Relaxed structures from a DFT study of the reaction Ti(NMe2)4 → Ti(NMe2)3* + NMe2* (dissociative adsorption) on bare RuO2(110)

They can include metastable forms and reference structures, such as a clean host or a free molecule. Learned potentials proposed many of the starting structures, and made any amorphous part.

A slab (C8H24N4O72Ru36Ti, net moment 10.1 μB), relaxed in r2SCAN+rVV10 with the first 36 atoms held:
145
Lattice="11.253 0 0 -4.1649 10.4539 0 0 0 30" pbc="T T F"
O 0 0 6
O 8.683 1.742 6
O 6.114 3.484 6
O 3.544 5.227 6
O 0.975 6.969 6
O -1.594 8.711 6
O 2.367 0.725 7.229
Ru 4.341 0.871 7.229
Ru 9.967 0.871 7.229
O 6.316 1.017 7.229
O -0.202 2.467 7.229
Ru 1.772 2.613 7.229
Ru 7.398 2.613 7.229
O 3.746 2.759 7.229
O 8.481 4.21 7.229
Ru -0.797 4.356 7.229
Ru 4.829 4.356 7.229
O 1.177 4.501 7.229
O 5.911 5.952 7.229
Ru 2.26 6.098 7.229
Ru 7.886 6.098 7.229
O -1.392 6.244 7.229
O 3.342 7.694 7.229
Ru -0.31 7.84 7.229
Ru 5.316 7.84 7.229
O 7.29 7.986 7.229
O 0.773 9.436 7.229
Ru -2.879 9.582 7.229
Ru 2.747 9.582 7.229
O 4.721 9.728 7.229
O 0 0 8.457
O 8.683 1.742 8.457
O 6.114 3.484 8.457
O 3.544 5.227 8.457
O 0.975 6.969 8.457
O -1.594 8.711 8.457
O 4.342 0.871 9.102
O 1.771 2.614 9.103
O -0.798 4.356 9.104
O 7.886 6.098 9.102
O 5.317 7.839 9.104
O 2.748 9.582 9.103
Ru 3.053 1.744 10.323
Ru 0.487 3.484 10.331
Ru -2.08 5.225 10.324
Ru 6.599 6.971 10.325
Ru 4.032 8.712 10.331
Ru 1.466 10.452 10.323
O 1.976 0.143 10.381
O 6.707 1.599 10.381
Ru 8.682 1.743 10.412
O -0.595 1.888 10.377
O 4.14 3.338 10.379
Ru 6.112 3.486 10.423
O 8.085 3.631 10.381
O 1.57 5.081 10.384
Ru 3.545 5.226 10.42
O 5.519 5.372 10.38
O -1 6.824 10.379
Ru 0.974 6.97 10.419
O 2.949 7.115 10.384
O 7.686 8.564 10.381
Ru -1.593 8.71 10.423
O 0.379 8.857 10.379
O 5.114 10.308 10.377
Ru -4.163 10.453 10.412
O 4.342 0.871 11.555
O 1.783 2.611 11.561
O -0.805 4.366 11.561
O 7.886 6.098 11.561
O 5.324 7.83 11.561
O 2.736 9.585 11.561
O 8.675 1.748 12.333
O 3.564 5.212 12.341
O 0.955 6.985 12.341
O -4.157 10.447 12.333
O 6.115 3.487 12.37
O -1.595 8.708 12.369
Ru 4.342 0.871 13.408
Ru 1.771 2.614 13.435
Ru -0.796 4.355 13.433
Ru 7.886 6.098 13.416
Ru 5.314 7.841 13.434
Ru 2.748 9.581 13.436
O -0.199 2.476 13.505
O 1.173 4.499 13.507
O 3.346 7.697 13.511
O 4.717 9.72 13.506
O 2.384 0.741 13.611
Ru 9.968 0.871 13.631
O 6.3 1 13.612
O 3.745 2.745 13.608
O 8.492 4.23 13.621
Ru 4.836 4.35 13.647
O 5.921 5.959 13.618
Ru 2.259 6.098 13.581
O -1.402 6.236 13.618
Ru -0.317 7.846 13.648
O 7.28 7.966 13.621
O 0.773 9.451 13.61
Ru 7.408 2.606 13.673
Ru -2.889 9.589 13.672
O 11.232 0.017 14.787
O 8.706 1.726 14.789
O 6.138 3.464 14.781
O -1.619 8.731 14.782
O 3.49 5.229 14.897
O 1.028 6.965 14.897
H 1.261 2.434 15.348
H 3.236 9.75 15.341
H -0.707 3.807 15.383
H 5.221 8.364 15.377
C 1.67 3.037 16.226
H 2.756 3.026 16.185
H 1.759 9.168 16.214
C 2.845 9.155 16.235
C -0.275 4.376 16.267
N 1.146 4.351 16.284
H -0.662 5.393 16.261
Ti 2.261 6.095 16.263
H 5.18 6.804 16.295
N 3.37 7.843 16.297
C 4.789 7.819 16.278
H 4.506 3.977 16.631
H 0.011 8.205 16.639
H 1.328 2.378 17.042
H 3.207 9.824 17.034
H -0.747 3.807 17.086
H 5.262 8.412 17.08
C 4.482 4.399 17.633
C 0.022 7.769 17.635
N 3.573 5.515 17.72
N 0.939 6.661 17.722
H 5.506 4.708 17.889
H -1.004 7.448 17.869
H 4.209 3.605 18.347
H 0.276 8.554 18.365
H 1.333 5.009 18.939
C 0.715 5.905 18.927
C 3.794 6.263 18.93
H 3.181 7.162 18.943
H -0.342 5.611 19.008
H 4.852 6.55 19.019
H 3.559 5.664 19.824
H 0.942 6.501 19.825

A slab (C8H24N4O72Ru36Ti, net moment 10 μB), relaxed in r2SCAN+rVV10 with the first 36 atoms held:
145
Lattice="11.253 0 0 -4.1649 10.4539 0 0 0 30" pbc="T T F"
O 0 0 6
O 8.683 1.742 6
O 6.114 3.484 6
O 3.544 5.227 6
O 0.975 6.969 6
O -1.594 8.711 6
O 2.367 0.725 7.229
Ru 4.341 0.871 7.229
Ru 9.967 0.871 7.229
O 6.316 1.017 7.229
O -0.202 2.467 7.229
Ru 1.772 2.613 7.229
Ru 7.398 2.613 7.229
O 3.746 2.759 7.229
O 8.481 4.21 7.229
Ru -0.797 4.356 7.229
Ru 4.829 4.356 7.229
O 1.177 4.501 7.229
O 5.911 5.952 7.229
Ru 2.26 6.098 7.229
Ru 7.886 6.098 7.229
O -1.392 6.244 7.229
O 3.342 7.694 7.229
Ru -0.31 7.84 7.229
Ru 5.316 7.84 7.229
O 7.29 7.986 7.229
O 0.773 9.436 7.229
Ru -2.879 9.582 7.229
Ru 2.747 9.582 7.229
O 4.721 9.728 7.229
O 0 0 8.457
O 8.683 1.742 8.457
O 6.114 3.484 8.457
O 3.544 5.227 8.457
O 0.975 6.969 8.457
O -1.594 8.711 8.457
O 4.34 0.868 9.102
O 1.768 2.609 9.103
O -0.799 4.352 9.104
O 7.884 6.096 9.101
O 5.313 7.839 9.102
O 2.745 9.578 9.102
Ru 3.048 1.742 10.323
Ru 0.487 3.482 10.33
Ru -2.079 5.22 10.324
Ru 6.596 6.971 10.32
Ru 4.029 8.709 10.331
Ru 1.464 10.448 10.322
O 1.972 0.142 10.385
O 6.706 1.594 10.377
Ru 8.68 1.74 10.416
O -0.596 1.888 10.386
O 4.137 3.336 10.375
Ru 6.11 3.482 10.423
O 8.084 3.629 10.384
O 1.569 5.078 10.372
Ru 3.542 5.224 10.418
O 5.517 5.37 10.385
O -1.001 6.821 10.378
Ru 0.973 6.965 10.417
O 2.948 7.112 10.381
O 7.682 8.564 10.376
Ru -1.598 8.708 10.421
O 0.376 8.853 10.385
O 5.11 10.305 10.381
Ru 7.086 10.451 10.42
O 4.344 0.874 11.548
O 7.886 6.103 11.545
O 1.788 2.619 11.563
O -0.792 4.374 11.566
O 5.318 7.829 11.563
O 2.736 9.581 11.564
O 8.658 1.748 12.335
O 3.531 5.213 12.345
O 0.97 6.952 12.342
O 7.094 10.432 12.339
O 6.086 3.476 12.367
O -1.594 8.692 12.366
Ru 4.334 0.865 13.4
Ru -0.811 4.341 13.446
Ru 7.874 6.096 13.394
Ru 5.31 7.841 13.44
Ru 2.742 9.581 13.435
O -0.208 2.458 13.498
Ru 1.758 2.604 13.454
O 8.451 4.223 13.531
O 4.713 9.723 13.511
O 2.379 0.711 13.555
Ru 9.953 0.872 13.579
O 6.299 1.011 13.599
Ru 7.384 2.618 13.633
O 3.725 2.73 13.645
O 1.155 4.475 13.613
O 5.918 5.968 13.621
O -1.419 6.215 13.636
O 3.352 7.699 13.567
O 7.291 7.972 13.589
O 0.774 9.454 13.605
Ru -2.87 9.567 13.624
Ru 4.809 4.356 13.682
Ru 2.252 6.088 13.664
Ru -0.303 7.823 13.68
O 6.089 3.503 14.781
O 3.524 5.238 14.813
O 0.993 6.963 14.814
O -1.563 8.688 14.773
O 11.191 0.009 14.898
O 8.751 1.765 14.89
H 1.56 2.135 15.249
H -1.396 3.937 15.227
H 5.607 8.101 15.402
H 2.714 9.11 15.377
H 7.02 0.405 15.91
C -0.722 3.955 16.144
H 0.013 4.763 16.072
C 3.14 9.834 16.138
Ti 10.052 0.842 16.264
C 1.229 2.614 16.259
H 1.748 3.574 16.339
C 4.988 8.356 16.33
N 4.547 9.702 16.288
N -0.167 2.672 16.39
H 4.189 7.612 16.399
H -3.409 8.995 16.555
H 7.831 3.034 16.651
H 1.686 1.868 16.914
H -1.476 4.245 16.886
H 2.564 9.494 17.018
H 5.733 8.171 17.11
C -3.263 9.5 17.506
H -2.211 9.825 17.542
C 7.717 2.545 17.615
N 0.004 0.169 17.659
H 6.679 2.191 17.698
N 8.649 1.461 17.773
H -3.394 8.769 18.321
H 7.855 3.284 18.42
C 0.253 0.842 18.912
H 7.325 0.37 18.974
C 8.376 0.695 18.957
H 1.324 1.077 19.022
H -0.308 1.773 18.97
H 4.858 10.276 19.005
H -0.014 0.215 19.777
H 8.525 1.308 19.858

A slab (C8H24N4O72Ru36Ti, net moment 9.9 μB), relaxed in r2SCAN+rVV10 with the first 36 atoms held:
145
Lattice="11.253 0 0 -4.1649 10.4539 0 0 0 30" pbc="T T F"
O 0 0 6
O 8.683 1.742 6
O 6.114 3.484 6
O 3.544 5.227 6
O 0.975 6.969 6
O -1.594 8.711 6
O 2.367 0.725 7.229
Ru 4.341 0.871 7.229
Ru 9.967 0.871 7.229
O 6.316 1.017 7.229
O -0.202 2.467 7.229
Ru 1.772 2.613 7.229
Ru 7.398 2.613 7.229
O 3.746 2.759 7.229
O 8.481 4.21 7.229
Ru -0.797 4.356 7.229
Ru 4.829 4.356 7.229
O 1.177 4.501 7.229
O 5.911 5.952 7.229
Ru 2.26 6.098 7.229
Ru 7.886 6.098 7.229
O -1.392 6.244 7.229
O 3.342 7.694 7.229
Ru -0.31 7.84 7.229
Ru 5.316 7.84 7.229
O 7.29 7.986 7.229
O 0.773 9.436 7.229
Ru -2.879 9.582 7.229
Ru 2.747 9.582 7.229
O 4.721 9.728 7.229
O 0 0 8.457
O 8.683 1.742 8.457
O 6.114 3.484 8.457
O 3.544 5.227 8.457
O 0.975 6.969 8.457
O -1.594 8.711 8.457
O 4.342 0.872 9.101
O 1.772 2.613 9.103
O -0.795 4.357 9.102
O 7.886 6.1 9.101
O 5.317 7.842 9.103
O 2.746 9.581 9.102
Ru 3.053 1.744 10.324
Ru 0.487 3.485 10.329
Ru -2.077 5.226 10.321
Ru 6.597 6.973 10.324
Ru 4.031 8.713 10.329
Ru 1.465 10.449 10.322
Ru 0 0.001 10.414
O 1.975 0.144 10.381
O 6.709 1.597 10.38
Ru 8.683 1.743 10.416
O -0.596 1.889 10.375
O 4.141 3.338 10.381
Ru 6.114 3.485 10.423
O 8.088 3.631 10.379
O 1.571 5.08 10.384
Ru 3.546 5.226 10.417
O 5.52 5.372 10.379
O -0.999 6.824 10.381
Ru 0.975 6.969 10.422
O 2.951 7.116 10.383
O 7.685 8.566 10.384
Ru -1.593 8.711 10.422
O 0.379 8.856 10.38
O 5.113 10.309 10.376
O 7.885 6.097 11.549
O 4.344 0.87 11.553
O 1.778 2.607 11.564
O -0.808 4.357 11.559
O 5.323 7.838 11.566
O 2.74 9.591 11.558
O 0 0.005 12.338
O 8.683 1.747 12.342
O 3.567 5.217 12.337
O 0.962 6.98 12.344
O 6.123 3.479 12.368
O -1.595 8.718 12.369
Ru 4.348 0.867 13.405
Ru 1.778 2.618 13.436
Ru -0.792 4.358 13.443
Ru 7.89 6.098 13.4
Ru 5.314 7.838 13.44
Ru 2.751 9.581 13.448
O 1.178 4.5 13.507
O 3.342 7.697 13.526
O 2.389 0.742 13.612
O 6.306 0.997 13.63
O -0.197 2.488 13.564
O 3.754 2.746 13.588
O 8.497 4.233 13.628
Ru 4.841 4.35 13.639
O 5.929 5.953 13.585
Ru 2.272 6.089 13.582
O -1.404 6.247 13.582
Ru -0.323 7.85 13.632
O 7.283 7.964 13.608
O 0.773 9.445 13.605
O 4.708 9.722 13.552
Ru 9.969 0.873 13.654
Ru 7.413 2.607 13.679
Ru -2.892 9.593 13.676
O 11.235 0.014 14.807
O 8.705 1.73 14.803
O 6.139 3.472 14.784
O -1.632 8.733 14.775
O 3.524 5.262 14.893
O 1.005 6.907 14.906
H 1.334 2.408 15.349
H -0.669 4.618 15.363
H 5.334 8.337 15.351
H 2.751 9.376 15.354
H 2.904 3.15 15.936
H 5.297 6.598 15.91
C 1.839 3.048 16.139
C 4.981 7.61 16.149
N 1.211 4.311 16.312
Ti 2.194 6.148 16.256
C -0.193 4.246 16.351
N 3.577 7.692 16.384
C 3.105 9.009 16.406
H -0.611 3.246 16.511
H -0.64 7.194 16.565
H 4.99 4.607 16.662
H 3.844 9.769 16.686
H 1.706 2.363 16.995
H -0.639 4.963 17.044
H 5.592 7.987 16.986
H 2.178 9.123 16.966
C -0.21 7.499 17.515
H -0.259 8.6 17.554
C 4.664 4.629 17.701
N 1.152 7.032 17.665
N 3.289 5.041 17.805
H 4.832 3.644 18.151
H 5.302 5.347 18.239
H -0.851 7.127 18.331
C 1.692 7.481 18.926
H 2.719 3.411 18.98
C 2.645 4.507 18.972
H 1.598 4.798 18.995
H 2.761 7.279 18.987
H 1.541 8.565 19.054
H 1.196 7 19.783
H 3.148 4.86 19.884

A slab (C8H24N4O72Ru36Ti, net moment 10.5 μB), relaxed in r2SCAN+rVV10 with the first 36 atoms held:
145
Lattice="11.253 0 0 -4.1649 10.4539 0 0 0 30" pbc="T T F"
O 0 0 6
O 8.683 1.742 6
O 6.114 3.484 6
O 3.544 5.227 6
O 0.975 6.969 6
O -1.594 8.711 6
O 2.367 0.725 7.229
Ru 4.341 0.871 7.229
Ru 9.968 0.871 7.229
O 6.316 1.017 7.229
O -0.202 2.468 7.229
Ru 1.772 2.613 7.229
Ru 7.398 2.613 7.229
O 3.746 2.759 7.229
O 8.481 4.21 7.229
Ru -0.797 4.356 7.229
Ru 4.829 4.356 7.229
O 1.177 4.501 7.229
O 5.911 5.952 7.229
Ru 2.26 6.098 7.229
Ru 7.886 6.098 7.229
O -1.392 6.244 7.229
O 3.342 7.694 7.229
Ru -0.31 7.84 7.229
Ru 5.316 7.84 7.229
O 7.29 7.986 7.229
O 0.773 9.436 7.229
Ru -2.879 9.582 7.229
Ru 2.747 9.582 7.229
O 4.721 9.728 7.229
O 0 0 8.457
O 8.683 1.742 8.457
O 6.114 3.484 8.457
O 3.544 5.227 8.457
O 0.975 6.969 8.457
O -1.594 8.711 8.457
O 4.343 0.873 9.101
O 1.776 2.616 9.105
O -0.792 4.355 9.102
O 7.877 6.101 9.104
O 5.312 7.84 9.109
O 2.749 9.576 9.105
Ru 5.629 -0.001 10.316
Ru 3.058 1.746 10.331
Ru 0.49 3.486 10.334
Ru -2.08 5.225 10.314
Ru 6.576 6.98 10.348
Ru 0.001 0.001 10.407
O 1.975 0.149 10.371
O 6.71 1.596 10.379
Ru 8.685 1.74 10.411
O -0.593 1.89 10.376
O 4.142 3.338 10.388
Ru 6.114 3.485 10.417
O 8.09 3.627 10.377
O 1.568 5.083 10.388
Ru 3.544 5.226 10.43
O 5.515 5.373 10.392
O -1.002 6.825 10.372
Ru 0.974 6.972 10.41
O 2.952 7.114 10.395
O 7.676 8.566 10.377
Ru -1.6 8.713 10.405
Ru 4.05 8.7 10.353
O 0.376 8.86 10.373
O 5.118 10.304 10.381
O 7.878 6.088 11.532
O 4.346 0.873 11.567
O 1.787 2.615 11.571
O -0.804 4.36 11.565
O 5.304 7.835 11.639
O 2.751 9.577 11.551
O 0.006 0.001 12.331
O 8.684 1.73 12.335
O 0.95 6.989 12.338
O -1.604 8.727 12.329
O 6.125 3.469 12.361
O 3.551 5.22 12.353
Ru 4.347 0.868 13.42
Ru 1.773 2.601 13.441
Ru -0.79 4.356 13.441
Ru 7.881 6.088 13.373
Ru 2.745 9.581 13.397
O -0.193 2.479 13.536
O 1.182 4.484 13.543
O 7.296 7.949 13.532
O 2.39 0.736 13.618
Ru 9.968 0.869 13.638
O 6.315 0.989 13.638
O 3.748 2.747 13.636
O 8.499 4.227 13.616
Ru 4.861 4.339 13.608
O 5.933 5.932 13.571
Ru 2.222 6.111 13.581
O -1.426 6.231 13.585
O 3.321 7.713 13.609
Ru 5.318 7.831 13.638
O 0.779 9.452 13.637
Ru -2.885 9.578 13.641
O 4.687 9.724 13.599
Ru 7.428 2.6 13.685
Ru -0.351 7.849 13.664
O 0.873 6.93 14.745
O 8.721 1.747 14.808
O 6.175 3.458 14.778
O -1.627 8.707 14.807
O -4.161 10.45 14.776
O 3.534 5.269 14.917
H 1.235 2.344 15.399
H -0.502 4.224 15.472
N 5.502 7.883 15.53
H 6.441 6.031 15.846
H 4.296 9.569 15.888
H 7.5 7.471 15.988
H 2.202 8.575 15.984
C 6.495 7.067 16.195
C 1.553 2.718 16.414
C 4.965 8.892 16.412
H 4.599 3.222 16.496
C -0.079 4.444 16.508
H 2.603 2.464 16.551
N 1.298 4.11 16.602
Ti 2.773 5.416 16.6
H -0.257 5.505 16.674
H 5.789 9.488 16.824
H 0.676 8.494 16.857
C 1.761 8.359 16.957
H 0.945 2.073 17.066
H -0.719 3.828 17.155
H 4.433 8.41 17.241
H 6.343 7.08 17.277
N 2.084 7.014 17.367
C 4.837 3.587 17.496
H 5.921 3.761 17.502
H 2.135 9.092 17.686
N 4.111 4.802 17.806
H 4.617 2.793 18.226
H 0.396 6.849 18.628
C 1.484 6.693 18.652
H 1.663 5.647 18.923
C 4.52 5.353 19.076
H 5.608 5.512 19.097
H 4.036 6.311 19.263
H 1.894 7.32 19.457
H 4.282 4.674 19.909

A slab (C8H24N4O72Ru36Ti, net moment 9.4 μB), relaxed in r2SCAN+rVV10 with the first 36 atoms held:
145
Lattice="11.253 0 0 -4.1649 10.4539 0 0 0 30" pbc="T T F"
O 0 0 6
O 8.683 1.742 6
O 6.114 3.484 6
O 3.544 5.227 6
O 0.975 6.969 6
O -1.594 8.711 6
O 2.367 0.725 7.229
Ru 4.341 0.871 7.229
Ru 9.967 0.871 7.229
O 6.316 1.017 7.229
O -0.202 2.467 7.229
Ru 1.772 2.613 7.229
Ru 7.398 2.613 7.229
O 3.746 2.759 7.229
O 8.481 4.21 7.229
Ru -0.797 4.356 7.229
Ru 4.829 4.356 7.229
O 1.177 4.501 7.229
O 5.911 5.952 7.229
Ru 2.26 6.098 7.229
Ru 7.886 6.098 7.229
O -1.392 6.244 7.229
O 3.342 7.694 7.229
Ru -0.31 7.84 7.229
Ru 5.316 7.84 7.229
O 7.29 7.986 7.229
O 0.773 9.436 7.229
Ru -2.879 9.582 7.229
Ru 2.747 9.582 7.229
O 4.721 9.728 7.229
O 0 0 8.457
O 8.683 1.742 8.457
O 6.114 3.484 8.457
O 3.544 5.227 8.457
O 0.975 6.969 8.457
O -1.594 8.711 8.457
O 4.359 0.878 9.111
O 1.786 2.626 9.105
O -0.786 4.366 9.1
O 7.882 6.12 9.103
O 5.317 7.86 9.118
O 2.764 9.593 9.116
Ru 3.052 1.76 10.341
Ru 0.515 3.483 10.341
O 8.092 3.645 10.348
Ru -2.082 5.239 10.305
Ru 1.49 10.45 10.346
Ru 0.012 0.011 10.399
O 1.984 0.158 10.359
O 6.721 1.606 10.395
Ru 8.693 1.758 10.393
O -0.58 1.9 10.363
O 4.144 3.351 10.399
Ru 6.121 3.497 10.413
O 1.58 5.089 10.389
Ru 3.554 5.242 10.407
O 5.525 5.386 10.367
O -0.995 6.835 10.388
Ru 0.983 6.982 10.408
Ru 6.585 6.995 10.353
O 2.956 7.129 10.363
O 7.69 8.576 10.399
Ru -1.585 8.726 10.412
Ru 4.036 8.721 10.377
O 0.391 8.866 10.363
O 5.119 10.317 10.401
O 4.337 0.867 11.543
O -0.795 4.357 11.532
O 1.775 2.607 11.619
O 7.88 6.092 11.557
O 5.3 7.823 11.632
O 2.734 9.564 11.642
O 0.052 0.042 12.307
O 8.704 1.813 12.303
O 3.582 5.293 12.325
O 1.012 7.027 12.327
O 6.145 3.543 12.352
O -1.536 8.759 12.352
Ru 4.353 0.896 13.388
Ru -0.784 4.401 13.375
Ru 7.904 6.118 13.408
Ru 10.017 0.965 13.497
O 6.309 1.059 13.51
O 3.763 2.751 13.536
O 1.165 4.527 13.493
O 7.325 7.995 13.5
O 2.393 0.745 13.631
O -0.19 2.549 13.596
Ru 1.788 2.645 13.61
Ru 7.399 2.639 13.606
Ru 4.833 4.378 13.65
Ru 2.271 6.122 13.62
O -1.393 6.254 13.568
Ru 5.36 7.856 13.604
Ru -2.846 9.586 13.583
Ru 2.752 9.637 13.612
O 4.75 9.766 13.566
O 8.517 4.233 13.655
O 5.947 5.991 13.704
O 3.374 7.744 13.743
Ru -0.284 7.855 13.677
O 0.796 9.489 13.718
O 8.684 1.592 14.828
O 6.083 3.498 14.756
O 3.484 5.171 14.76
O 0.933 6.882 14.78
O -1.566 8.675 14.77
O 6.939 10.394 14.835
N 1.833 2.787 15.501
Ti 5.143 10.281 15.618
N 5.567 8.091 15.709
N 2.915 9.92 15.758
H -0.11 3.435 15.919
H 7.631 8.651 15.924
H 5.415 0.765 15.968
H 3.021 1.142 15.969
H 6.976 1.599 16.025
H 1.132 4.703 15.971
H 7.308 6.906 15.977
H 3.792 6.974 16.029
H 2.34 7.884 15.997
H 3.838 2.717 16.087
C 0.927 3.653 16.214
C 6.462 0.69 16.302
C 2.892 2.189 16.272
C 6.922 7.906 16.253
C 2.174 8.848 16.442
H 1.098 9.044 16.373
H 5.26 6.162 16.498
C 4.756 7.134 16.476
H 0.377 1.051 16.899
H 2.674 2.222 17.342
H 1.013 3.516 17.292
H 6.871 7.927 17.347
N 9.801 0.192 17.423
H 6.434 0.62 17.396
H 4.637 7.482 17.509
H 2.435 8.808 17.507
C -0.195 0.805 17.791
H 3.963 9.733 18.305
H 0.407 0.122 18.41
H -0.362 1.72 18.377
C 4.881 10.248 18.588
H 8.771 0.665 19.2
H 5.468 9.571 19.227

A slab (C8H24N4O72Ru36Ti, net moment 9.4 μB), relaxed in r2SCAN+rVV10 with the first 36 atoms held:
145
Lattice="11.253 0 0 -4.1649 10.4539 0 0 0 30" pbc="T T F"
O 0 0 6
O 8.683 1.742 6
O 6.114 3.484 6
O 3.544 5.227 6
O 0.975 6.969 6
O -1.594 8.711 6
O 2.367 0.725 7.229
Ru 4.341 0.871 7.229
Ru 9.967 0.871 7.229
O 6.316 1.017 7.229
O -0.202 2.467 7.229
Ru 1.772 2.613 7.229
Ru 7.398 2.613 7.229
O 3.746 2.759 7.229
O 8.481 4.21 7.229
Ru -0.797 4.356 7.229
Ru 4.829 4.356 7.229
O 1.177 4.501 7.229
O 5.911 5.952 7.229
Ru 2.26 6.098 7.229
Ru 7.886 6.098 7.229
O -1.392 6.244 7.229
O 3.342 7.694 7.229
Ru -0.31 7.84 7.229
Ru 5.316 7.84 7.229
O 7.29 7.986 7.229
O 0.773 9.436 7.229
Ru -2.879 9.582 7.229
Ru 2.747 9.582 7.229
O 4.721 9.728 7.229
O 0 0 8.457
O 8.683 1.742 8.457
O 6.114 3.484 8.457
O 3.544 5.227 8.457
O 0.975 6.969 8.457
O -1.594 8.711 8.457
O 4.358 0.878 9.109
O 1.784 2.625 9.105
O -0.788 4.367 9.1
O 7.88 6.12 9.104
O 5.319 7.859 9.119
O 2.766 9.59 9.115
Ru 3.051 1.76 10.338
Ru 0.513 3.484 10.34
Ru -2.083 5.239 10.305
Ru 1.491 10.449 10.341
Ru 0.01 0.011 10.395
O 1.984 0.157 10.359
O 6.719 1.606 10.394
Ru 8.691 1.758 10.396
O -0.582 1.9 10.363
O 4.143 3.351 10.398
Ru 6.121 3.497 10.412
O 8.091 3.645 10.35
O 1.579 5.089 10.389
Ru 3.552 5.241 10.408
O 5.524 5.386 10.37
O -0.995 6.834 10.388
Ru 0.983 6.981 10.409
Ru 6.586 6.994 10.358
O 2.956 7.128 10.364
O 7.69 8.576 10.401
Ru -1.584 8.724 10.413
Ru 4.037 8.719 10.377
O 0.391 8.865 10.362
O 5.118 10.316 10.401
O 4.338 0.867 11.537
O -0.796 4.359 11.532
O 1.774 2.612 11.616
O 7.88 6.091 11.562
O 5.301 7.822 11.643
O 2.736 9.563 11.632
O 0.052 0.045 12.303
O 8.699 1.807 12.305
O 3.576 5.291 12.327
O 1.013 7.023 12.331
O 6.144 3.548 12.354
O -1.538 8.75 12.351
Ru 4.353 0.894 13.381
Ru -0.786 4.4 13.374
Ru 7.904 6.117 13.413
Ru 10.028 0.956 13.495
O 6.309 1.054 13.499
O 3.762 2.749 13.535
O 1.16 4.527 13.51
O 7.328 7.996 13.505
O 2.395 0.744 13.613
O -0.193 2.548 13.587
Ru 1.788 2.641 13.607
Ru 7.39 2.637 13.595
Ru 2.268 6.121 13.628
O -1.391 6.252 13.58
Ru 5.367 7.864 13.616
Ru -2.847 9.589 13.585
Ru 2.75 9.626 13.602
O 4.752 9.765 13.569
O 8.514 4.227 13.66
Ru 4.829 4.378 13.655
O 5.947 5.994 13.717
O 3.379 7.74 13.745
Ru -0.284 7.857 13.679
O 0.794 9.487 13.702
O 8.674 1.568 14.846
O 6.072 3.497 14.76
O 3.473 5.157 14.768
O 0.946 6.903 14.788
O -1.565 8.684 14.768
O 6.957 10.411 14.816
N 1.82 2.732 15.496
Ti 5.098 10.328 15.623
N 2.909 9.892 15.707
N 5.602 8.11 15.76
H 6.785 1.558 15.922
H -0.121 3.403 15.853
H 7.444 7.048 15.909
H 5.314 0.568 16.006
H 2.937 1.038 15.96
H 3.941 6.797 16.003
H 2.571 7.824 16.033
H 7.622 8.808 16.002
H 3.824 2.577 16.064
H 1.148 4.618 16.097
C 0.898 3.557 16.23
C 6.386 0.613 16.263
C 2.858 2.091 16.262
C 6.978 7.983 16.272
H 5.488 6.098 16.382
C 4.894 7.017 16.449
C 2.357 8.774 16.486
H 1.266 8.862 16.535
H 9.196 2.551 16.961
H 2.651 2.137 17.332
H 0.91 3.317 17.294
N 9.391 0.518 17.416
H 6.45 0.579 17.357
H 6.949 7.898 17.365
H 4.756 7.249 17.513
H 2.75 8.799 17.51
C 9.295 1.901 17.829
H 5.281 9.044 18.254
H 10.181 2.202 18.406
H 8.42 2.055 18.477
C 5.285 10.089 18.561
H 4.425 10.25 19.228
H 6.195 10.264 19.152
